band alignment (HSE06, as a correction to r2SCAN+rVV10) run on Li2MgCdP2 (P-4m2), (100) surface (remark: about 0.5 eV more on a face of like energy) finished: E(O₂/H₂O) − EV (HSE06, pH 7) = -0.71 eV, limiting overpotential available for splitting neutral water on the most stable crystal face at the HSE06 level = -0.71 eV